DFT results

| Compound | Symmetry | Functional | Remark | Result |
|---|---|---|---|---|
| GaIn₇N₈ | P3m1, trigonal | LAK | - | directionally averaged hole effective mass (harmonic mean) 0.201 m_0 |
| Nb5Se4 | I4/m | r2SCAN | - | DOS within ~0.2 eV of EF 0.513 states/eV per atom |
| EuRu4P12 | Im-3 | PBE+U | - | mean atomic volume 15.6 Å3/atom |
| Hf2ZrTiS8 | P2/m | SevenNet-0+D3(BJ) (machine-learned potential) | without LO-TO splitting | top zone-centre optical mode 338 cm-1 |